Compound & System & Functional & Remark & Result \\
\hline
amorphous Si₃N₄ with areal densities of 4.3 × 10¹⁴ NH₂/cm² and 4.3 × 10¹⁴ NH/cm² & O atom (in C4H8O; bonded to C, and to Si of the surface) of reacted butanal (inserted into a surface Si-N bond), areal coverage of 0.86 per square nanometer & r2SCAN ΔSCF on r2SCAN+rVV10 geometries & its lab check passed, but had no case like this; one small patch, and a learned potential made the glass; the surface is metastable, as it has a lower form; other products may be lower & O 1s BE (vs. E_vac of the adsorbate-free surface, one-point calibration to experiment) 535.31 eV \\
monoclinic HfO₂(1̄11) hydroxylated to 2.3 bridged and 2.3 terminal OH groups/nm² & surface O atom (bonded to H, and to C of the adsorbate; 2.1 Å above the adsorbate-free surface's top heavy atom) beside reacted CO2 (turned into CHO3 (with OH from the slab, on Hf)), areal coverage of 0.76 per square nanometer & HSE06 ΔSCF on r2SCAN+rVV10 geometries & its lab check passed, but had no case like this; other products may be lower & O 1s BE (vs. E_vac of the adsorbate-free surface, one-point calibration to experiment) 539.45 eV; oxygen 1s core-electron binding energy shift (ΔCEBE) from the same level in the substrate 4.26 eV \\
hydroxyl-terminated α-Al₂O₃(0001) at a bridging OH coverage of 15.3 nm⁻² & O atom (in CH3O3S; bonded to S, and to Al of the surface; accepting an H bond from O) of the adsorbed product of the step OH* + MeSO3H → O3SMe* + H2O, areal coverage of 0.73 per square nanometer & r2SCAN ΔSCF on r2SCAN+rVV10 geometries & its lab check passed, but had no case like this; the product may have lower forms & O 1s BE (vs. E_vac of the adsorbate-free surface, one-point calibration to experiment) 536.56 eV; oxygen 1s core-electron binding energy shift (ΔCEBE) from the same level in the substrate 2.32 eV; initial-state part of BE(O 1s) − BE(substrate O 1s) 2.00 eV; final-state (screening) contribution to the O 1s binding energy shift from the substrate line 0.32 eV \\
SiO₂(101) (α-cristobalite, single SiOH: 4.9 nm⁻²) & surface O atom (bonded to H and Si, and to Si of the adsorbate; donating an H bond to O; 0.3 Å below the adsorbate-free surface's top heavy atom) beside intact adsorbed SiH2, areal coverage of 0.61 per square nanometer & r2SCAN ΔSCF on r2SCAN+rVV10 geometries & its lab check passed, but had no case like this; at best metastable, as a reacted form is lower & O 1s BE (vs. E_vac of the adsorbate-free surface, one-point calibration to experiment) 539.81 eV; oxygen 1s core-electron binding energy shift (ΔCEBE) from the same level in the substrate 1.84 eV; initial-state part of BE(O 1s) − BE(substrate O 1s) 1.76 eV; final-state (screening) contribution to the O 1s binding energy shift from the substrate line 0.08 eV \\
non-crystalline InGaZnO₄ carrying 6.9 OH per nm² of surface & surface O atom (bonded to H, Zn and Ga; donating an H bond to F; 0.5 Å below the adsorbate-free surface's top heavy atom) beside reacted HF (split into F (on Ga) and H (on O)), areal coverage of 0.86 per square nanometer & HSE06 ΔSCF on r2SCAN+rVV10 geometries & its lab check passed, but had no case like this; one small patch, and a learned potential made the glass; the surface is metastable, as it has a lower form; other products may be lower & O 1s BE (vs. E_vac of the adsorbate-free surface, one-point calibration to experiment) 536.49 eV; oxygen 1s core-electron binding energy shift (ΔCEBE) from the same level in the substrate 1.95 eV \\
bare Si(100) in the p(2×2) buckled-dimer reconstruction & O atom (bonded to C, and to Si of the surface) of intact adsorbed HCOOH, areal coverage of 0.85 per square nanometer & PBEsol ΔSCF on r2SCAN+rVV10 geometries & at best metastable, as a reacted form is lower & O 1s BE (vs. E_vac of the adsorbate-free surface, one-point calibration to experiment) 536.04 eV \\
GaAs(110) surface with every topmost Ga capped by one OH and every topmost As by one H & surface O atom (bonded to H and Ga; level with the surface's top heavy atom; one of 6 alike) & PBEsol ΔSCF on r2SCAN+rVV10 geometries & its lab check passed, but had no case like this; the surface is metastable, as it has a lower form & O 1s binding energy (referenced to the vacuum level, calibrated to one measured line) 535.70 eV \\
bare NiAl(110) surface & O atom (bonded to H and C, and to Al of the surface) of intact adsorbed iPrOH, areal coverage of 1.08 per square nanometer & PBEsol ΔSCF on r2SCAN+rVV10 geometries & its lab check passed, but had no case like this & O 1s binding energy (referenced to the Fermi level, calibrated to one measured line) 533.63 eV \\
hydroxyl-covered monoclinic ZrO₂(1̄11) with a bridging OH density of 4.5 × 10¹⁴ cm⁻² & surface O atom (bonded to 3 Zr, and to Mo of the adsorbate; 1.1 Å below the adsorbate-free surface's top heavy atom) beside the adsorbed product of the step O-H* + MoO2Cl2 → O-MoO2Cl* + HCl, areal coverage of 0.75 per square nanometer & PBEsol ΔSCF on r2SCAN+rVV10 geometries & its lab check passed, but had no case like this; the product may have lower forms & O 1s BE (vs. E_vac of the adsorbate-free surface, one-point calibration to experiment) 534.85 eV; oxygen 1s core-electron binding energy shift (ΔCEBE) from the same level in the substrate 0.02 eV \\
bare Mo(110) & O atom (bonded to C and Hf, and to Mo of the surface; one of 3 alike) of intact adsorbed Hf(OMe)4, coverage 0.89 per nm² & RPBE ΔSCF on r2SCAN+rVV10 geometries & its lab check passed, but had no case like this & O 1s binding energy (referenced to the Fermi level, calibrated to one measured line) 531.56 eV \\
pristine iridium (111) substrate & O atom (in O3Ru; bonded to Ru) of reacted RuO4 (split into O3Ru (on Ir) and O (on Ir)), areal coverage of 0.98 per square nanometer & r2SCAN ΔSCF on r2SCAN+rVV10 geometries & its lab check passed, but had no case like this; other products may be lower & O 1s binding energy (referenced to the Fermi level, calibrated to one measured line) 529.29 eV \\
TiN(001)/m-HfO₂(010)/TiN(001) stack with 3.7 extra O atoms per nm² & added O atom (bonded to 5 Ti at 2.10 to 2.24 Å; in the electrode's outer plane) at O on N's site (in the electrode's outer plane) in a stack & r2SCAN ΔSCF & atoms' shifts narrowly missed their lab check; one small model of the interface; the oxide's binding energies are probably too high & O 1s binding energy relative to the Fermi level, calibrated to one measured line 530.63 eV \\